{"compound": "an extra He atom in amorphous Ti42Si8N50", "system": "in one cell, at the highest saddle of the easiest endless path, with nearby atoms Ti 1.88, Ti 1.96, Ti 2.07 Å away, without zero-point energy", "method": "PBEsol on rescaled r²SCAN geometries", "remark": "not checked against measurements; for H in metallic glasses such barriers are mostly above the measured ones; a learned potential made the glass", "Q_perm per atom, from He gas [eV]": 2.75, "diffusion activation energy ED [eV]": 2.32}
{"compound": "reaction Ni(CH2CHCH2)* → Ni* + CH2CHCH2* on Si-terminated NiSi2(111) precovered with 15.6 Ni per nm²", "system": "slab area 1.15 × 10⁻¹⁴ cm² per cell", "method": "r²SCAN+rVV10//rev-vdW-DF2", "remark": "the same calculation in rev-vdW-DF2 missed its lab check on clean surfaces' barriers; the saddle has no imaginary mode on a rigid slab; DFT didn't follow the whole path", "activation energy from the adsorbed reactant [eV]": 1.18, "reverse reaction barrier with respect to separately adsorbed products [eV]": 0.59}
{"compound": "the gas-phase dissociative ionization e⁻ + MgCp(NHtBu) → MgCp⁺ + NHtBu + 2 e⁻", "method": "ωB97M-V//ωB97X-D3(BJ)", "remark": "not checked against measurements", "thermodynamic threshold energy at 0 K [eV]": 9.83}
{"compound": "Ir(111)-(2×2) with 0.25 ML of O in fcc sites", "system": "Cl atom (in C2H6ClSi; bonded to Si, and to Ir of the surface) of reacted SiMe2Cl2 (split into C2H6ClSi (on Ir and O) and Cl (on Ir)), at a coverage of 0.98/nm²", "method": "r²SCAN ΔSCF on r²SCAN+rVV10 geometries", "remark": "its lab check passed, but had no case like this; other products may be lower", "Cl 2p3/2 core-level binding energy relative to EF (calibrated against one experimental peak) [eV]": 199.00}
{"compound": "SnF4 (001) surface", "system": "reaction Sn(tfac)4* → Sn vacancy + Sn(tfac)4(g) (tfac = trifluoroacetylacetonate) at a top Sn atom (originally bonded to 6 F), periodic surface cell, 1.65 nm² in area", "method": "r²SCAN+rVV10", "remark": "not checked against measurements; a state is an ion pair, not a neutral adsorbed molecule; a state may be metastable", "energy change on desorption of the etch product [eV]": 3.79}
{"compound": "amorphous gallium zinc oxide with an atomic Ga:Zn ratio of 1:2", "system": "O atom (neighbours Zn at 1.97 Å (which has 4 O), Zn at 1.98 Å (4 O), Zn at 2.02 Å (3 O), Zn at 2.05 Å (4 O); 3.86 Å from the defect) at an O vacancy holding one H (charge 0; as H on metal; the missing O was bonded to 1 Ga and 3 Zn; nearest metals Zn at 1.7 Å, Zn at 2.0 Å, Zn at 2.1 Å, Ga at 2.2 Å and Zn at 3.3 Å)", "method": "LAK on r²SCAN geometries", "remark": "not checked against measurements; a learned potential made the glass; this form is never the stable one in HSE06", "¹⁷O isotropic hfcc [MHz]": -32.7, "principal ¹⁷O HFCC (smallest in magnitude) [MHz]": -26.2, "oxygen-17 principal hyperfine parameter A of intermediate magnitude [MHz]": -26.2, "principal ¹⁷O hyperfine coupling constant of largest magnitude [MHz]": -45.6}
{"compound": "sapphire (Al2O3)", "system": "carbon–magnesium defect pair (C_O–Mg_Al), energetically preferred configuration in each charge state", "method": "r2SCAN", "remark": "not checked against measurements", "relaxation volume (charge state +1, electron reservoir at the VBM) [Å3]": 8.6, "charge-state +1 relaxation volume, Fermi level pinned to the conduction band edge [Å3]": 16.5, "rate of change of the formation energy with equibiaxial tensile strain in (001), charge +1, Fermi level at the top of the valence band [meV/%]": -222, "strain derivative of the defect formation energy for uniaxial stress along [100] (tensile strain positive), charge state +1, EF at the VBM, minimum over defect orientations [meV/%]": -178, "formation energy change per unit tensile strain under [100] uniaxial stress, highest value over orientations, q = +1, EF at the valence band maximum [meV/%]": -27}
{"compound": "a-HfO2/a-Al2O3 stack", "system": "O atom (bonded to 3 Al at 1.76 to 1.89 Å; 2.3 Å from the defect's centre; 1.9 Å into the amorphous Al2O3 from the interface) at an O vacancy (charge 0; 0.1 Å into the amorphous Al2O3 from the interface) in a stack", "method": "PBEsol ΔSCF on HSE06 geometries", "remark": "atoms' shifts narrowly missed their lab check; one small model of the interface; a lower structure may be missing", "oxygen 1s binding energy minus its average over the interior of the amorphous Al2O3 lacking the defect [eV]": -0.18, "initial-state contribution to the O 1s core-level shift relative to the mean line position inside defect-free amorphous Al2O3 [eV]": -0.06, "final-state shift ΔEFS(O 1s) vs. the mean line inside a-Al2O3 without the defect [eV]": -0.12}
{"compound": "(0001) slab of GaN in the wurtzite structure between the SrO faces of shorted SrNbO3(001) electrodes", "system": "8-cation-plane slab, perovskite SrNbO3 (cubic phase) strained in plane to fit the ferroelectric, abrupt interfaces, no domain walls", "method": "r²SCAN+rVV10", "remark": "not checked against measurements; an electrode reconstructed; carriers spilled into the film in r2SCAN+rVV10, so barriers and fields reflect a pinned band edge, not the interface", "internal electric field along the film normal (positive along the polarization) [MV/cm]": -15.4}
{"compound": "third transition state in the aqueous cleavage of the Ga-O bond of Ga(OH)2(H2O)-OSi(OH)3 (a cluster model of a silicate of Ga) by HF", "system": "3 further explicit waters, etchant at 1 mol/L, a path on which the metal first binds the new group; at this point: Ga-O breaks", "method": "ωB97M-V/SMD//B3LYP-D4", "Wiberg bond index of the Ga–O bond to the leaving group": 0.15, "intrinsic atomic orbital (IAO) charge on the Ga center [e]": 1.41, "IAO-derived partial atomic charge on the O being displaced [e]": -0.88}
{"compound": "P at the Σ13 (320)[001] symmetric tilt grain boundary in fcc Cu", "system": "substituting for Cu, 4.34 solute atoms per nm²", "method": "LAK + Landauer transport", "remark": "the same calculation in r2SCAN missed its lab check on pure metals' clean boundaries; the solute changed the boundary's structure; may not be converged", "solute-induced increase in specific grain boundary resistance [fΩ m²]": 0.441, "RA [fΩ m²]": 0.561, "average electron reflection coefficient [%]": 39.5, "area-normalised Landauer conductance, G/A [×10¹⁵ S/m²]": 0.7035}
{"compound": "slab of Pca2_1 Hf0.5Zr0.5O2(001) in contact on both sides with the Si face of short-circuited CoSi2(001) electrodes", "system": "8 cation planes thick, ordered alloy, fluorite-type CoSi2 strained to fit the film, abrupt single-domain model, polarization counted from cubic fluorite, with 1/2 O removed and 1/2 N added for each outermost cation at its top interface, polarized away from the top interface", "method": "RPBE on r²SCAN+rVV10 geometries", "remark": "not checked against measurements; the electrode is strained by up to 5.1%", "Δ(E_CBM − EF) at the top interface relative to the stoichiometric termination [eV]": -0.02}
{"compound": "bcc-W Σ3 (112)/[1-10] STGB", "system": "strained perpendicular to the boundary plane at 0 K, in-plane lattice constants frozen, 20-site cell, smallest lateral dimension 2.7 Å, interboundary distance 13 Å, ENCUT 450 eV, strain from the clean-bicrystal length", "method": "r2SCAN", "most-stretched W–W bond length at 0% strain [Å]": 2.74, "largest interstitial hole radius at 0% strain, measured to the nearest atom centre [Å]": 1.9}
{"compound": "zinc-blende InAs", "space_group": "F-43m", "system": "Mo on In's site, charge +1, 2 unpaired electrons, no free-carrier scattering, 1e20 defects/cm³", "method": "r²SCAN + T-matrix and Boltzmann transport", "remark": "this method missed its lab check on dopants that give free carriers; the defect's scattering is probably a little low; leaves out scattering by the defect's spin or reorientation; the host's gap nearly or wholly closes in this functional", "lattice thermal conductivity at 300 K with defect scattering from force-constant changes only [W/(m K)]": 18.8}
{"compound": "amorphous In-Ga-Zn oxide (In:Ga:Zn = 3:1:2)", "system": "H atom (neighbours Ga at 1.60 Å (which has 3 O), In at 2.22 Å (4 O), In at 2.39 Å (5 O); nearest O at 2.49 and 2.71 Å) at an O vacancy holding one H (charge -1; as H on metal; the missing O was bonded to 3 In and 1 Ga; nearest metals In at 2.0 Å, Ga at 2.1 Å, In at 2.2 Å, In at 2.2 Å and Zn at 3.3 Å)", "method": "r2SCAN", "remark": "such values missed their lab check, which had only other elements; a learned potential made the glass; it may ionize in a larger cell; metals trap two of the electrons, and in HSE06 such forms are almost never as stable as charge +1", "²H NMR quadrupolar coupling parameter C_Q [MHz]": 0.068, "quadrupolar asymmetry parameter ηQ": 0.32}
{"compound": "Al3Sc", "space_group": "No. 221", "system": "freestanding 1.3 nm (110) film, 9 atomic layers thick, Al-terminated top and bottom, top side covered with 4.2 ordered F adatoms per nm², current in the [1-10] direction at 300 K", "method": "PBEsol on rescaled r²SCAN geometries", "remark": "not checked against measurements", "ballistic conductance per unit width G/W [G₀/nm]": 7.61, "specific ballistic conductance Gb/A [×10¹⁵ S/m²]": 0.455, "(G_bal/A)/(G_bal/A)_bulk": 0.789, "σ/σ_bulk (same constant τ)": 0.452, "ballistic conductance ratio G/G_clean (same crystallographic direction)": 1.05}
{"compound": "Si(110)/SiO2/HfO2 stack", "system": "O atom (bonded to 2 Si at 1.67 to 1.71 Å with an angle of 121°; 2.6 Å from the defect's centre; 0.9 Å into the amorphous SiO2 from the Si/SiO2 interface at the channel's upper face) at an O vacancy (charge 0; 2.2 Å into the amorphous SiO2 from the SiO2/HfO2 interface nearest the channel's upper face) in a stack", "method": "HSE06 ΔSCF", "remark": "atoms' shifts narrowly missed their lab check; one small model of the interface", "O 1s core-level shift (CLS) referenced to the mean binding energy within the a-SiO2 on the channel's upper side in the absence of the defect [eV]": -1.81}
{"compound": "trisilylamine adsorbed on aminated monoclinic HfO2(001), with 3.8 bridging NH2 and 3.8 bridging OH per nm²", "system": "undissociated, 0.95 molecules/nm²", "method": "r²SCAN+rVV10", "remark": "the surface is metastable, as it has a lower form", "sum of the net atomic Bader charges over the adsorbate [e]": 0.16, "shift in the local vacuum level above the surface upon adsorption [eV]": 0.54}
{"compound": "Zn/W co-substituted Pca2₁ ZrO2 (Zn on 6.25% of cation sites, W on 6.25% of cation sites)", "system": "cell relaxed to zero stress, single Zr28Zn2W2O64 SQS, all units switched together via the tetragonal structure", "method": "HSE06 on r²SCAN+rVV10 geometries", "remark": "not checked against measurements", "barrier height for polarization switching [meV per formula unit]": 22.2}
{"compound": "rutile GeO2", "space_group": "P42/mnm", "system": "Rh on Ge's site, charge +1, spin 1, about D2h symmetry, nucleus: Ge with 6 O at 1.87 to 1.95 Å, 3.47 Å from the atom with the most spin, mean of 4 alike", "method": "r²SCAN on HSE06 geometries", "nuclear quadrupole coupling constant CQ of ⁷³Ge [MHz]": 17.9, "net spin within the atom's Voronoi cell [electrons]": -0.002}
{"compound": "Mg3CdTe4", "space_group": "P-43m", "system": "Ge on Te's site, an ordered alloy", "method": "r²SCAN+rVV10 with HSE06 band edges", "remark": "a further charge may be stable", "minimum stable charge state [e]": -2}
{"compound": "amorphous In-Ga-Zn oxide (In:Ga:Zn = 2:1:2)", "system": "O atom (of those within 4 Å) whose 1s level changes most at interstitial H (charge -1)", "method": "HSE06 ΔSCF on r²SCAN geometries", "remark": "not checked against measurements; a learned potential made the glass; without the cell's charged background, about 0.2 eV higher per unit of positive charge; some sites aren't minima in HSE06; some sites include a lasting rearrangement of the glass; most sites probably have a lower form", "O 1s core-level binding energy shift relative to the O average in the defect-free film, averaged over the 4 sites bonded to 1 In and 3 Zn [eV]": -0.41}
{"compound": "pristine (110) facet of Mo", "system": "ordered monolayer of the sulfonic acid C10H5F17O3S (R-SO3H → RSO3* + ½ H2, R = 1H,1H,2H,2H-perfluorodecyl)", "method": "optB88-vdW on rev-vdW-DF2 geometries", "remark": "this kind of calculation missed its lab check", "molecular areal density of lowest energy per molecule (candidates 2.38, 2.86 and 3.58) [molecules/nm²]": 3.58}
{"compound": "TaN", "space_group": "Fm-3m", "system": "free-standing 0.47 nm thick (110) film, 3 atomic layers, 300 K, current along [001]", "method": "PBEsol + non-self-consistent spin-orbit coupling on rescaled r²SCAN geometries", "remark": "not checked against measurements; functionals differ widely on its moments", "ballistic conductance per unit width G/W [G₀/nm]": 6.31, "specific ballistic conductance Gb/A [×10¹⁵ S/m²]": 1.05, "(G_bal/A)/(G_bal/A)_bulk": 0.746, "σ/σ_bulk (same constant τ)": 0.430}